Simulation summary

* N4 O1 Sc5 (space group Immm): DFT (r2SCAN) computed electronic band gap 0.00 eV
* As1 Hg1 P1 (space group Cm): hybrid DFT (HSE06) computed electronic band gap 0.00 eV
* Al1 F6 Rb1 Tl2 (space group R-3m): DFT (r2SCAN) computed electronic band gap 5.06 eV
* Fr2 I6 In1 Y1 (space group Fm-3m): r2SCAN+rVV10 computed electronic band gap 2.50 eV
* Ca1 Mn1 O8 P2 Sr1 (space group P-1): hybrid DFT (HSE06) computed electronic band gap 5.53 eV
* ordered Ga0.2Al0.8Sb (space group Imm2): GW (G0W0 from r2SCAN) computed electronic band gap 1.78 eV [measured: Ga0.2Al0.8Sb (alloy, F-43m): band gap 1.49 eV (300 K, cast ingot, p-type 8.6e17 to 2.8e18 cm-3, optical)]
* Co1 Ga1 Rh6 (space group C2/m): hybrid DFT (HSE06) computed electronic band gap 0.00 eV
* Ca2 O4 Sn1 (space group Pccn): hybrid DFT (HSE06) computed electronic band gap 4.77 eV [measured: Ca2 O4 Sn1 (Pbam): band gap 5.05 eV]
* Ce2 Na3 S6 Th1 (space group C2/m): hybrid DFT (HSE06) computed electronic band gap 0.00 eV
* O3 Pu1 Sc1 (space group Pnma): hybrid DFT (HSE06) computed electronic band gap 2.96 eV
* Ca1 Ni1 O6 Ru1 (space group C2): hybrid DFT (HSE06) computed electronic band gap 1.24 eV
* K2TlScCl6 (space group R3): hybrid DFT (HSE06) computed electronic band gap 4.64 eV
* Rb2U2Se5 (space group Cmce): r2SCAN+rVV10 computed electronic band gap 0.47 eV
* Ir1 O6 Ra2 Sc1 (space group Fm-3m): hybrid DFT (HSE06) computed electronic band gap 0.77 eV
* DyHoNBr3 (space group C2/m): r2SCAN+rVV10 (remark: 4f levels left out) computed electronic band gap 2.08 eV
* Na2 Ni1 O2 (space group Cmc21): hybrid DFT (HSE06) computed electronic band gap 3.84 eV